Simulation summary

| Crystal | Symmetry | Case | Method | Longest distance from S to its first shell of neighbours [Å] | Change in volume [%] |
|---|---|---|---|---|---|
| C4H6N2S2Sn | Pmmn | at 3 GPa | HSE06+D3 | 1.590 | -15.43 |